Simulation summary

HSE06+D3(BJ) predicts that the (10-11) surface of ilmenite-type NaNbO3 [R-3] (13.4 Å film) has an E_vac − E_VBM of 7.61 eV.
In experiments on SiO2 (amorphous), the ionisation energy is 9.4 eV. PBE+D3(BJ) gives the (110) face of orthorhombic tridymite (SiO₂) [C222₁] (thickness t = 13.2 Å) an E_vac − E_VBM of 6.53 eV.